We ran PET-OMAD-S (machine-learned potential) on ilmenite-type MgSiO₃ and found that its shear modulus (Hill average) is 124.7 GPa, its Young's modulus (Hill average) is 308.9 GPa, its elastic constant C11 is 427.1 GPa, its elastic constant C12 is 142.1 GPa, its elastic constant C13 is 76.69 GPa and its elastic constant C33 is 346.7 GPa. Experiment gives MgSiO3 (R-3) a shear modulus of 132 GPa (ilmenite, 298 K, Voigt-Reuss-Hill average), a C11 of 472 GPa (ilmenite structure, 298 K), a C12 of 168 GPa (ilmenite, single crystal), a C13 of 70 GPa (ilmenite structure, 298 K) and a C33 of 382 GPa (ilmenite structure, 298 K). Experiment gives MgSiO3 (phase not stated) a Young's modulus of 90 GPa (ceramic).